Calculations on ordered HgSe0.5S0.5 (P1) with r2SCAN+D3(BJ) yield a directional harmonic mean hole mass ⟨1/m_h*⟩⁻¹ of 1.017 m₀, a Γ-point frequency of the computational cell's topmost phonon branch of 335.7 cm^-1 and an E_mix (ref. HgSe and HgS, both P3221) of 5.504 meV/atom.
Calculations on W2RuPt3Ni2 (Fmmm) with PET-OMat-S (machine-learned potential) (remark: doubtful: the cell and its end members may not have kept one structure) yield an E_mix (ref. WRu2Ni and WPt2Ni, both P4/mmm) of -32.68 meV/atom.
Calculations on Gd3MoO6 (R-3) with r2SCAN (remark: doubtful: it includes the strain energy of another functional's geometry) yield an enthalpy of formation of -3.25 eV per atom.
With PET-OMat-S (machine-learned potential), we obtain for MnAuGa (P6_3/mmc) an enthalpy of formation of -0.13 eV per atom.
Calculations on CdNi2Ga (P4/mmm) with LDA yield a density of states within about 0.2 eV of the Fermi energy of 0.537 states/eV per atom and a Fermi-surface average of v_F of 5.322 10⁵ m/s.
Calculations on ICl (Cm) with HSE06+D3(BJ) yield a calculated band gap of 2.98 eV.
With PBEsol, we obtain for RbSrRhF6 (P312) (remark: doubtful) a CBM effective mass of 4.08 m₀.
With PBEsol, we obtain for Al5P4Sb (I-4m2) (remark: doubtful) an ε_∞ (isotropic average) of 9.154 and an isotropically averaged refractive index n(λ → ∞) of 3.026.